DFT (r2SCAN) gives Pd2Pt3 in I4/mmm a Pd 4d electron count per atom (filled states) of 9.2, a centre of gravity of the occupied Pd 4d states with respect to the Fermi energy of -2.82 eV, a Pt 5d electron count per atom (filled states) of 8.9 and a centre of gravity of the occupied Pt 5d states with respect to the Fermi energy of -3.22 eV.